First-principles data

CaCoNiSi₂ (I-4m2)
functional: LDA
bulk modulus: 127 GPa